Simulation summary

HCN adsorbed on Si-terminated tetragonal WSi2(112) precovered with 14.5 Si per nm², 1.24 nm² cell by rev-vdW-DF2 (remark: this method missed its lab check on clean surfaces; an adsorbed state may be short-lived; the surface itself rearranges; the search may have missed a lower arrangement of the layer) => ΔE$_{ads}$ relative to the clean surface (positive = weaker adsorption) -0.09 eV
SiH2I2 adsorbed on Ni/Si-terminated NiSi(111) precovered with 5.2 I per nm², 1.16 nm² cell by r2SCAN+rVV10//rev-vdW-DF2 (remark: the same calculation in rev-vdW-DF2 missed its lab check on clean surfaces; it may split as it lands; an adsorbed state may be short-lived; it binds differently on the clean surface) => ΔE$_{ads}$ relative to the clean surface (positive = weaker adsorption) 0.27 eV
Al(CH$_3$)$_3$ on Al/Sc-terminated Al$_3$Sc(111) with 8.6 preadsorbed CH$_3$ per nm², 1.16 nm² cell by optB88-vdW//rev-vdW-DF2 (remark: the same calculation in rev-vdW-DF2 missed its lab check on clean surfaces; it binds differently on the clean surface) => ΔE$_{ads}$ relative to the clean surface (positive = weaker adsorption) 0.33 eV
adsorbed AlCl3 on Al-terminated Al3Ta(110) carrying 5.7 pre-adsorbed I per nm², cell cross-section 1.4 nm^2 by r2SCAN+rVV10//rev-vdW-DF2 (remark: the same calculation in rev-vdW-DF2 missed its lab check on clean surfaces; it binds differently on the clean surface) => ΔE$_{ads}$ relative to the clean surface (positive = weaker adsorption) 1.25 eV
CH$_3$O adsorbed on Mo(321) with a precoverage of 1.2 C$_6$H$_6$ nm⁻², 1.67 nm² cell by RPBE//rev-vdW-DF2 (remark: the same calculation in rev-vdW-DF2 missed its lab check on clean surfaces; the clean surface's cell may differ in width) => ΔE$_{ads}$ relative to the clean surface (positive = weaker adsorption) 0.07 eV
Ru(Me-amd)2(CO)2 adsorbed on Ru(10-15) precovered with 5.9 Si per nm², 1.69 nm² cell, Me-amd: N,N'-dimethylacetamidinate by RPBE//rev-vdW-DF2 (remark: the same calculation in rev-vdW-DF2 missed its lab check on clean surfaces; an adsorbed state may be short-lived; the clean surface was searched harder than the layer; it binds differently on the clean surface) => ΔE$_{ads}$ relative to the clean surface (positive = weaker adsorption) 2.17 eV
Si$_3$H$_8$/iPr-dad-covered CoSi$_2$(111) (Si-terminated, 0.7 iPr-dad/nm²), 1.49 nm² cell, iPr-dad: 1,4-diisopropyl-1,4-diazabutadiene by r2SCAN+rVV10//rev-vdW-DF2 (remark: the same calculation in rev-vdW-DF2 missed its lab check on clean surfaces; the clean surface's cell may differ in width) => ΔE$_{ads}$ relative to the clean surface (positive = weaker adsorption) -0.15 eV
SiH2Cl2 adsorbed on Si-terminated MnP-type RhSi(011) (axes b < a < c) precovered with 4.4 CH2CHCH2 per nm², 1.58 nm² cell by RPBE//rev-vdW-DF2 (remark: the same calculation in rev-vdW-DF2 missed its lab check on clean surfaces; an adsorbed state may be short-lived) => ΔE$_{ads}$ relative to the clean surface (positive = weaker adsorption) -0.05 eV
Al(C2H5)3 adsorbed on Al-terminated RuAl(100) precovered with 1.9 chd per nm², 1.61 nm² cell, chd: 1,3-cyclohexadiene by rev-vdW-DF2 (remark: this method missed its lab check on clean surfaces; the clean surface's cell may differ in width) => ΔE$_{ads}$ relative to the clean surface (positive = weaker adsorption) -0.01 eV
SiH3Cl adsorbed on Si-terminated TaSi2(10-12) precovered with 3.9 N(CH3)2 per nm², 1.53 nm² cell by r2SCAN+rVV10//rev-vdW-DF2 (remark: the same calculation in rev-vdW-DF2 missed its lab check on clean surfaces; a pose with a barely broken bond is lower; an adsorbed state may be short-lived; it may split as it lands; it binds differently on the clean surface) => ΔE$_{ads}$ relative to the clean surface (positive = weaker adsorption) 0.69 eV
SiH2I2 adsorbed on Ni-terminated δ-Ni2Si(100) (axes b < a < c) precovered with 22.9 Ni per nm², 1.05 nm² cell by RPBE//rev-vdW-DF2 (remark: the same calculation in rev-vdW-DF2 missed its lab check on clean surfaces; it may split as it lands; an adsorbate has partly split; an adsorbed state may be short-lived; it binds differently on the clean surface) => ΔE$_{ads}$ relative to the clean surface (positive = weaker adsorption) 1.07 eV
SiHI$_2$ adsorbed on Si-terminated Mo$_3$Si(110) precovered with 5.9 I per nm², 1.35 nm² cell by RPBE//rev-vdW-DF2 (remark: the same calculation in rev-vdW-DF2 missed its lab check on clean surfaces; the layer rearranges into a higher form than its reference, and a lower one may exist; an adsorbed state may be short-lived) => ΔE$_{ads}$ relative to the clean surface (positive = weaker adsorption) 2.75 eV
RhCl(CO)$_2$ adsorbed on Rh(211) with a precoverage of 7.5 NH nm⁻², 1.07 nm² cell by rev-vdW-DF2 (remark: this method missed its lab check on clean surfaces; the layer rearranges into a higher form than its reference, and a lower one may exist; an adsorbed state may be short-lived; it may split as it lands) => ΔE$_{ads}$ relative to the clean surface (positive = weaker adsorption) 1.28 eV
Ir(MeCp)(cod) adsorbed on Ir(211) precovered with 7.7 CO per nm², 1.82 nm² cell, cod: 1,5-cyclooctadiene by optB88-vdW//rev-vdW-DF2 (remark: the same calculation in rev-vdW-DF2 missed its lab check on clean surfaces; an adsorbate's ring lies on the surface, and has nearly left its metal; it binds differently on the clean surface) => ΔE$_{ads}$ relative to the clean surface (positive = weaker adsorption) 2.84 eV
atomic H adsorbed on Al-terminated θ-CuAl2(001) precovered with 1.1 iPr-amd per nm², 1.83 nm² cell, iPr-amd: N,N'-diisopropylacetamidinate by RPBE//rev-vdW-DF2 (remark: the same calculation in rev-vdW-DF2 missed its lab check on clean surfaces; the clean surface's cell may differ in width) => ΔE$_{ads}$ relative to the clean surface (positive = weaker adsorption) -0.04 eV
SiH$_2$CH$_3$ on Si-terminated tetragonal MoSi$_2$(112) with 1.8 C$_6$H$_6$ nm⁻² preadsorbed, 1.65 nm² cell by RPBE//rev-vdW-DF2 (remark: the same calculation in rev-vdW-DF2 missed its lab check on clean surfaces; the clean surface's cell may differ in width) => ΔE$_{ads}$ relative to the clean surface (positive = weaker adsorption) 0.42 eV
NiCp(NO) adsorbed on Si-terminated NiSi2(111) precovered with 15.6 Ni per nm², 1.15 nm² cell by RPBE//rev-vdW-DF2 (remark: the same calculation in rev-vdW-DF2 missed its lab check on clean surfaces; it binds differently on the clean surface) => ΔE$_{ads}$ relative to the clean surface (positive = weaker adsorption) -0.66 eV
CH3 adsorbed on Al/Ni-terminated NiAl(110) precovered with 1.2 iPr-amd per nm², 1.64 nm² cell, iPr-amd: N,N'-diisopropylacetamidinate by RPBE//rev-vdW-DF2 (remark: the same calculation in rev-vdW-DF2 missed its lab check on clean surfaces; the clean surface's cell may differ in width) => ΔE$_{ads}$ relative to the clean surface (positive = weaker adsorption) 0.16 eV
SiH$_3$SiH$_2$ adsorbed on the C$_6$H$_6$-precovered, Si-terminated C54-TiSi$_2$(111) surface (1.7 C$_6$H$_6$/nm²), 1.82 nm² cell by r2SCAN+rVV10//rev-vdW-DF2 (remark: the same calculation in rev-vdW-DF2 missed its lab check on clean surfaces; the clean surface's cell may differ in width) => ΔE$_{ads}$ relative to the clean surface (positive = weaker adsorption) -0.06 eV
SiH$_2$I$_2$ adsorbed on Si-terminated PtSi(011) (b < a < c) precovered with 6.3 I nm⁻², 1.58 nm² cell by optB88-vdW//rev-vdW-DF2 (remark: the same calculation in rev-vdW-DF2 missed its lab check on clean surfaces; the surface itself rearranges; it binds differently on the clean surface) => ΔE$_{ads}$ relative to the clean surface (positive = weaker adsorption) 0.15 eV
HI adsorbed on Si-terminated IrSi(011) (b < a < c) precovered with 8.9 I nm⁻², 1.57 nm² cell by rev-vdW-DF2 (remark: this method missed its lab check on clean surfaces; an adsorbed state may be short-lived; it binds differently on the clean surface) => ΔE$_{ads}$ relative to the clean surface (positive = weaker adsorption) 0.11 eV
TiI4 adsorbed on Al-terminated γ-TiAl(110) precovered with 3.7 CH3CH(CH2)CH3 per nm², 1.37 nm² cell by optB88-vdW//rev-vdW-DF2 (remark: the same calculation in rev-vdW-DF2 missed its lab check on clean surfaces; the surface itself rearranges; an adsorbed state may be short-lived; may include a further rebuilding of the surface; it binds differently on the clean surface) => ΔE$_{ads}$ relative to the clean surface (positive = weaker adsorption) 0.14 eV
Co(acac)3 adsorbed on Co/Si-terminated CoSi(100) precovered with 1.3 acac per nm², 1.56 nm² cell, acac: acetylacetonate by optB88-vdW//rev-vdW-DF2 (remark: the same calculation in rev-vdW-DF2 missed its lab check on clean surfaces; it binds differently on the clean surface) => ΔE$_{ads}$ relative to the clean surface (positive = weaker adsorption) 1.11 eV